RbTl₄Br₂Cl₃ (Immm)
functional: r2SCAN+rVV10
average QTAIM charge of Rb: 0.85 e
average QTAIM charge of Tl: 0.70 e
average QTAIM charge of Br: -0.67 e
average QTAIM charge of Cl: -0.77 e

CsZnCmS₃ (Cmcm)
functional: r2SCAN+rVV10
first-neighbor distance r(Zn–S): 2.30 Å
d_NN(Cm–S): 2.79 Å
first-neighbor distance r(Cs–S): 3.51 Å